DFT results

Within optB86b-vdW on r2SCAN geometries, Pt impurity in W2C (P-31m, trigonal) (element-rich limits at μ_i = μ_i(pure element) or where a vacancy formation energy reaches zero, other compounds neglected) (remark: the same calculation in r2SCAN missed its lab check) is found to have an equilibrium activation energy Q for diffusion via W vacancies in the W-rich limit, measured from its lowest-energy site of 4.24 eV and a Q (V_W mechanism, equilibrium, C-rich, from the most stable site) of 4.16 eV.